Simulation summary

formula & symmetry & method & remark & result \\
\hline
Co₅Cr & No. 65 & GGA-PBEsol & doubtful & lattice constant a 3.449 Å; b-axis lattice constant 10.34 Å; c lattice constant 3.459 Å; density ρ 9.338 g/cm^3; average nearest-neighbor distance 2.430 Å; shortest interatomic distance involving Co 2.428 Å \\
ordered PtIn₀.₂Al₀.₈ & No. 123 & HSE & - & heat of formation -1.0 eV atom⁻¹ \\
In₂CuAu₂Co & No. 156 & LDA & - & magnetic moment per atom 0.0 μ_B/atom \\
Ti₅Ge & No. 65 & vdW-DF3-opt1 & - & electronic density of states near the Fermi level (within about 0.2 eV) 1.118 states/eV per atom \\